[r2SCAN on HSE06 geometries] alpha-Al2O3 (R-3c), Pt on Al's site, charge -1, spin 1, about C3 symmetry, nucleus: Al with 6 O at 1.89 to 1.95 Å, 2.71 Å from the atom with the most spin (remark: the isotropic part lacks core polarization): ²⁷Al isotropic hyperfine coupling constant = -3.45 MHz, b(²⁷Al) = (A∥ − A_iso)/2 = 0.67 MHz
[HSE] wurtzite AlN (P6_3mc, no. 186), magnesium substitutional on aluminum paired with an aluminum monovacancy, charge -1, spin 3/2, about Cs symmetry, nucleus: Al with 4 N at 1.87 to 1.89 Å, 3.74 Å from the atom with the most spin, mean of 2 alike (remark: the isotropic part lacks core polarization): ²⁷Al isotropic hyperfine coupling constant = -8.86 MHz, b(²⁷Al) = (A∥ − A_iso)/2 = 0.36 MHz